initially clean asymmetric-dimer Si(100)-p(2×2) with HCl added to a coverage of 0.8 × 10¹⁴ cm⁻², recoil ejection of H from the surface, 3.683 eV primary knock-on atom H, 0.49 Å deeper than the outermost atom, 1 H–Si bond to the slab, directed along the normal toward vacuum, 1.18 nm² cell, 0 K, one simulation by r²SCAN molecular dynamics => gain in potential energy (at 2.14 fs) 1.10 eV, gain in potential energy (at 4.97 fs) 2.48 eV, gain in potential energy (at 9.22 fs) 3.10 eV, gain in potential energy (at 15.28 fs) 3.36 eV
reconstructed amorphous Al2O3 with F, one impact of a neutral 25 eV Ar atom, incidence along the surface normal, impact parameter 1.32 Å with respect to F at height 0.7 Å and 1.45 Å with respect to Al at depth 0.5 Å, surface temperature 0 K, depth counted downward from the top host atom by r²SCAN molecular dynamics (remark: one trajectory, not a mean; a learned potential made the glass) => gain in potential energy (at 1.2 fs) -0.02 eV, gain in potential energy (at 7.1 fs) 0.10 eV, gain in potential energy (at 13 fs) 1.09 eV, gain in potential energy (at 19 fs) 3.80 eV, gain in potential energy (at 25.5 fs) 3.28 eV, gain in potential energy (at 32.5 fs) 5.14 eV
fluorinated monoclinic HfO2(001), with 7.6 bridging F per nm², then modified (added HF: 0.9 per nm²), recoil ejection of HfF from the surface, E_recoil = 14.12 eV applied to HfF as a whole, directed along the outward surface normal, 4 Hf-O and 2 Hf-F surface bonds, Hf 1.74 Å below the topmost atom, 1.06 nm² cell, 0 K, single trajectory by r²SCAN molecular dynamics (remark: may be off, as the trajectory didn't conserve energy well) => gain in potential energy (at 155.8 fs) 8.68 eV, gain in potential energy (at 193.3 fs) 9.13 eV, gain in potential energy (at 226.3 fs) 9.95 eV, gain in potential energy (at 259.3 fs) 9.64 eV, gain in potential energy (at 295.3 fs) 10.06 eV, gain in potential energy (at 337.29 fs) 9.59 eV
(0001) surface of β-Si3N4 bearing 6.0 OH and 6.0 NH per nm², one impact of a neutral 25 eV Ar atom, normal incidence (θ = 0°), target point 0.1 Å from the highest Si atom, passing 0.96 Å from O 1.2 Å above the top and 1.84 Å from H 1.1 Å above the top, slab held at 0 K, depth below the uppermost host atom (negative values above it) by r²SCAN molecular dynamics (remark: the total energy wasn't well conserved; one trajectory, not a mean) => gain in potential energy (at 38.8 fs) 14.74 eV, gain in potential energy (at 61.3 fs) 15.45 eV, gain in potential energy (at 79.3 fs) 11.93 eV, gain in potential energy (at 94.2 fs) 10.66 eV, gain in potential energy (at 107.4 fs) 8.21 eV, gain in potential energy (at 120.9 fs) 8.59 eV
initially bare W(110), after adding 14.2 F per nm², one impact of a neutral 15 eV Ar atom, incident along the normal, on a line that passes 1.68 Å from F 1.6 Å above the top and 1.37 Å from F 1.3 Å above the top, slab at 0 K, depths below the host's highest atom, negative above it by r²SCAN molecular dynamics (remark: one trajectory, not a mean) => gain in potential energy (at 1.3 fs) -0.03 eV, gain in potential energy (at 8.9 fs) 0.09 eV, gain in potential energy (at 16.6 fs) 1.14 eV, gain in potential energy (at 26.2 fs) 4.74 eV, gain in potential energy (at 40.2 fs) 8.59 eV, gain in potential energy (at 57.2 fs) 8.94 eV
clean (110) surface of molybdenum, one impact of a neutral 25 eV Ne atom, perpendicular incidence, nominal impact point 0.1 Å from the topmost Mo, incidence axis 0.10 Å from Mo in the top layer and 1.47 Å from Mo 2.1 Å below that layer, T_s = 0 K, depth zero at the host's topmost atom and increasing into the bulk by r²SCAN molecular dynamics (remark: one trajectory, not a mean) => gain in potential energy (at 0.8 fs) -0.02 eV, gain in potential energy (at 5 fs) 0.00 eV, gain in potential energy (at 9.3 fs) 0.20 eV, gain in potential energy (at 13.5 fs) 2.68 eV, gain in potential energy (at 18.4 fs) 21.02 eV, gain in potential energy (at 22.1 fs) 7.25 eV